Computed values

At the HSE06 on r2SCAN geometries level, an In atom (bonded to 5 O; 3.74 Å from the defect) at interstitial H (charge -1; as a hydroxyl; nearest metals Ga at 2.4 Å, Ga at 2.5 Å, Zn at 2.5 Å, Zn at 2.7 Å and In at 2.9 Å) in amorphous InGaZnO4 with a low mass density of 5.53 g cm⁻³ (remark: such values missed their lab check, which had only other elements; a learned potential made the glass; metals trap two of the electrons, and in HSE06 such forms are almost never as stable as charge +1; includes a lasting rearrangement of the glass) shows a quadrupole coupling C_Q of ¹¹⁵In of -172 MHz.